Computed values

| Crystal | Symmetry | Method | Electron effective mass [m₀] |
|---|---|---|---|
| tetragonal TaLiN2 | I-42d, #122 | MN12-L | 0.54 |
| monoclinic InSnRbBr4Cl2 | C2, #5 | HISS | 0.86 |